Calculated properties

## LiScCrSe3 in P6322
r²SCAN+rVV10 results
maximum spin polarization of the current over all directions: 0.0 %
maximum altermagnetic splitting ΔE_max: 0.00 eV
mean altermagnetic spin-splitting energy ⟨ΔE⟩: 0.000 eV
stabilization energy of the best altermagnetic state over the best non-altermagnetic state: -227.5 meV per magnetic atom

## CsNb₂Cl₅ in I4mm
r²SCAN+rVV10 results
maximum spin polarization of the current over all directions: 20 %
maximum altermagnetic splitting ΔE_max: 0.58 eV
mean altermagnetic spin-splitting energy ⟨ΔE⟩: 0.232 eV
stabilization energy of the best altermagnetic state over the best non-altermagnetic state: -0.3 meV per magnetic atom

## linnaeite (Co₃S₄)
r²SCAN results
maximum spin polarization of the current over all directions: 0.0 %
maximum altermagnetic splitting ΔE_max: 0.00 eV
mean altermagnetic spin-splitting energy ⟨ΔE⟩: 0.000 eV

## Li6VCl8 in Fm-3m
r²SCAN results
maximum spin polarization of the current over all directions: 0.0 %
maximum altermagnetic splitting ΔE_max: 0.00 eV
mean altermagnetic spin-splitting energy ⟨ΔE⟩: 0.000 eV

## RbMnTaS₄ in Ama2
r²SCAN+rVV10 results
maximum spin polarization of the current over all directions: 0.0 %
maximum altermagnetic splitting ΔE_max: 0.00 eV
mean altermagnetic spin-splitting energy ⟨ΔE⟩: 0.000 eV
stabilization energy of the best altermagnetic state over the best non-altermagnetic state: -6.2 meV per magnetic atom

## Sr₂RuTcO₆ in P2₁/c
r²SCAN results
maximum spin polarization of the current over all directions: 0.0 %
maximum altermagnetic splitting ΔE_max: 0.00 eV
mean altermagnetic spin-splitting energy ⟨ΔE⟩: 0.000 eV
stabilization energy of the best altermagnetic state over the best non-altermagnetic state: -21.1 meV per magnetic atom

## V2F5 in C2
r²SCAN+U+rVV10 results
maximum spin polarization of the current over all directions: 0.0 %
maximum altermagnetic splitting ΔE_max: 0.00 eV
mean altermagnetic spin-splitting energy ⟨ΔE⟩: 0.000 eV
stabilization energy of the best altermagnetic state over the best non-altermagnetic state: -8.0 meV per magnetic atom

## Ni5O8 in C2/c
r²SCAN+U results
maximum spin polarization of the current over all directions: 0.0 %
maximum altermagnetic splitting ΔE_max: 0.00 eV
mean altermagnetic spin-splitting energy ⟨ΔE⟩: 0.000 eV
stabilization energy of the best altermagnetic state over the best non-altermagnetic state: -12.3 meV per magnetic atom

## CuMnVO4 in Cmcm
r²SCAN+rVV10 results
maximum spin polarization of the current over all directions: 0.0 %
maximum altermagnetic splitting ΔE_max: 0.00 eV
mean altermagnetic spin-splitting energy ⟨ΔE⟩: 0.000 eV
stabilization energy of the best altermagnetic state over the best non-altermagnetic state: -5.3 meV per magnetic atom

## CuZnGeO₄ in Pccm
r²SCAN results
maximum spin polarization of the current over all directions: 0.0 %
maximum altermagnetic splitting ΔE_max: 0.00 eV
mean altermagnetic spin-splitting energy ⟨ΔE⟩: 0.000 eV
stabilization energy of the best altermagnetic state over the best non-altermagnetic state: -0.6 meV per magnetic atom

## Mg₃FeO₄ in C2/m
r²SCAN+U results
maximum spin polarization of the current over all directions: 0.0 %
maximum altermagnetic splitting ΔE_max: 0.00 eV
mean altermagnetic spin-splitting energy ⟨ΔE⟩: 0.000 eV

## Li2Mn2OS2 in I4/mmm
r²SCAN results
maximum spin polarization of the current over all directions: 0.0 %
maximum altermagnetic splitting ΔE_max: 0.00 eV
mean altermagnetic spin-splitting energy ⟨ΔE⟩: 0.000 eV
stabilization energy of the best altermagnetic state over the best non-altermagnetic state: -0.5 meV per magnetic atom